A nearest-neighbor Ti_Hf–F_i pair in baddeleyite-type hafnium oxide (charge -2, spin 1/2, about C1 symmetry, nucleus: O with 1 Ti at 1.99 Å and 2 Hf at 2.01 to 2.02 Å, 1.99 Å from the atom with the most spin) was studied in hybrid DFT (HSE06), where its l = 1 component of the spin population in the atom's PAW sphere equals -0.001 electrons.